DFT results

Q: What does r2SCAN+rVV10 give for a heterostructure of GaSe-type monolayer AlTe on polar monolayer α-In2Se3 (1×1 on 1×1 cells, the polar layer strained to fit, the polar layer's dipole away from GaSe-type AlTe, which lies on its sixfold side) (remark: not checked against measurements)?
A: The valence band edge of GaSe-type AlTe relative to the vacuum below the polar layer is -4.447 eV, the conduction band offset (GaSe-type AlTe's edge minus the polar layer's) is 1.668 eV and the conduction band edge of GaSe-type AlTe relative to the vacuum below the polar layer is -2.476 eV.